First-principles data

Crystal & Space group & Case & Method & Remark & Formation energy [eV] \\
\hline
gold tin antimonide AuSn₂Sb₂ & #2 & neutral Au-on-Sb antisite, relative to the pure elements, supercell of 30 atoms & WC & doubtful: it includes the strain energy of another functional's geometry & 0.07 \\
Ga3AsSb2 & I-4m2 & neutral Ga vacancy (next to 4 Sb), 30-atom cell, from the pure elements & PET-OMAD-S (machine-learned potential) & - & 1.78 \\
zirconium tantalum carbide ZrTa₅C₆ & #164 & neutral C vacancy (site 3 of 3), relative to the pure elements, supercell of 36 atoms & PET-OMAD-S (machine-learned potential) & - & 0.41 \\
zirconium titanium silicide ZrTi₃Si₈ & #38 & neutral Ti-on-Si antisite (next to 4 Si, 2 Ti and 2 Zr), relative to the pure elements, supercell of 36 atoms & r2SCAN meta-GGA & - & 1.27 \\